Simulation summary

Q: What does DFT-PBEsol give for the (100) surface of Ca2Ag (I4/mcm) (14.8 Å film)?
A: The calculated bandgap is 0.0 eV.

Task: estimate the hybrid DFT (HSE06) result for a neutral nitrogen monovacancy in Sr₅IrSnN₂ (P4/mmm, #123) (calculated in a cell of 36 atoms) (remark: not the ground state).
Answer: total magnetization of the cell 8.326 Bohr magnetons and maximum local spin moment 0.861 Bohr magnetons

Task: estimate the DFT (r2SCAN) result for a (100)-oriented V₂IrTe₆ surface (C2/m, #12) (thickness t = 9.6 Å).
Answer: surface energy per unit area 0.5 J/m^2

Q: What does DFT (LDA) give for the (100) surface of Ca3HfZr2N6 (C2/m) (14.1 Å film) (remark: doubtful: it includes the strain energy of another functional's geometry)?
A: The surface energy per unit area is 1.2 J/m^2.

Q: What does DFT (LDA) give for substitutional chlorine on the tellurium site in Cu₂ZnAlTe₄ (I4̄2m, #121) (site fraction 1/16) (remark: doubtful: it includes the strain energy of another functional's geometry)?
A: The substitution energy E_sub is -0.8 eV.

Q: What does HISS give for a two-dimensional crystal of Hf₅S₇Se₃ (Cm, #8) (layer number N = 1)?
A: The CBM depth below vacuum is 4.9 eV.

Q: What does DFT-PBEsol give for Ta3W3SiGe2 (P-6)?
A: The DOS near EF (about ±0.4 eV) is 0.392 states/eV per atom and the TaWSi–TaWGe mixing energy (P6̄2m endmembers as reference) is 19.30 meV atom⁻¹.

Task: estimate the hybrid DFT (HSE06) result for Si substituting for Cu in stannite Cu2HgGeS4 (I-42m) (1 in 8).
Answer: calculated widest gap in the density of states around EF 0.525 eV and calculated HOMO-LUMO energy gap ΔEHL 0.000 eV
As measured, undoped Cu2HgGeS4 (high-temperature orthorhombic, Pmn21) has a band gap of 1.6 eV.

Task: estimate the SevenNet-0 (machine-learned potential) result for BaCuAgO₂ (C2/c, #15).
Answer: mean atomic volume 18 Å³/atom

Q: What does r2SCAN+SOC give for BaLaSb (I4/mmm, #139)?
A: The DOS near EF (about ±0.4 eV) is 1.053 states/eV per atom.

Task: estimate the MACE-MPA-0 (machine-learned potential) result for MnFe3CoNi (P4mm).
Answer: lowest optical phonon frequency at Γ (imaginary shown as negative) 94.36 1/cm

Task: estimate the DFT (r2SCAN) result for YbPdZn (Pnma, #62).
Answer: cell parameter a 6.928 Å, unit-cell parameter b 4.266 Å, length of lattice vector c 7.813 Å, ρ 9.919 g cm⁻³, average nearest-neighbor distance 2.716 Å and minimum atomic pair distance r_min 2.597 Å

Task: estimate the HISS result for a (110)-oriented HfZr₄C₄N surface (I4/mmm, #139) (thickness t = 9.3 Å).
Answer: DOS near EF (about ±0.2 eV) 0.119 states/eV per atom

Q: What does hybrid DFT (HSE06) give for Sn substituting for Ni (site 1 of 2) in MgNi2IrO6 (R3) (1 in 8) (remark: doubtful)?
A: The calculated HOMO-LUMO energy gap ΔEHL is 0.000 eV, the total magnetization of the cell is 4 Bohr magnetons and the maximum local spin moment is 1.606 Bohr magnetons.

Task: estimate the DFT (r2SCAN) result for substitutional silicon on the bismuth site in Pd₂AuBi (Fm3̄m, #225) (site fraction 1/8).
Answer: DOS near EF (about ±0.4 eV) 0.344 states/eV per atom

Task: estimate the DFT (r2SCAN) result for a (100)-oriented U₂W surface (I4/mmm, #139) (thickness t = 6.8 Å).
Answer: E_vac − EF 3.6 eV

Task: estimate the BEEF-vdW result for substitutional antimony on the selenium site (site 2 of 3) in Ge₄SSe₃ (Pc, #7) (site fraction 1/12) (remark: doubtful: it includes the strain energy of another functional's geometry).
Answer: substitution energy E_sub 1.6 eV

Task: estimate the DFT-PBEsol result for a (11-20) film of Ti2GaN (about 9 Å thick (on the ordered crystal's own axes), with Hf for the outermost Ti).
Answer: total magnetic moment per atom 0.0 Bohr magnetons per atom

Q: What does DFT (LDA) give for CdAl₂SnO₆ (P3̄m1, #164)?
A: The calculated HOMO-LUMO energy gap ΔEHL is 0.000 eV.

Task: estimate the hybrid DFT (HSE06) result for Hf₂ZnN (R3̄m, #166).
Answer: calculated bandgap 0.0 eV

Q: What does DFT (r2SCAN) give for CuHg₂AlSe₄ (I4̄, #82)?
A: The bulk elastic modulus is 59 GPa.

Task: estimate the DFT-PBEsol result for a neutral palladium monovacancy (7-fold site) in Pd₂Te₃ (P3̄m1, #164) (Te-rich limit, 30-atom supercell).
Answer: energy of formation 0.2 eV

Task: estimate the PET-OMAD-S (machine-learned potential) result for substitutional tin on the arsenic site (site 2 of 3) in Ga₆As₅Sb (Pmm2, #25) (site fraction 1/20).
Answer: substitution energy E_sub 1.3 eV

Task: estimate the DFT-PBEsol result for a neutral In vacancy in La2ZnIn (P4/mmm) (32-atom cell, from the pure elements).
Answer: energy of formation 1.5 eV